[r²SCAN+rVV10] O vacancy in the interfacial region of orthorhombic Hf₀.₅Zr₀.₅O₂(100) on amorphous SiO₂, 1.8 Å into the amorphous SiO2 from interface 1, total charge 0, reaction: Si-Si + a free H atom → Si• + H-Si, or a bridge of H (remark: one path at one site in one model; an end point may not be fully relaxed; may include a change elsewhere in the stack; the path dips below its end; not checked against measurements): energy of the final state relative to the neutral site alone and a free H atom = -0.54 eV
[r²SCAN] O vacancy near the amorphous SiO₂/amorphous InGaZnO₄ interface (model 2), 5.4 Å into the amorphous SiO2 from interface 1, total charge 0, reaction: Si-Si + a free H atom → Si• + H-Si, or a bridge of H (remark: one path at one site in one model; not checked against measurements): energy of the final state relative to the neutral site alone and a free H atom = -1.07 eV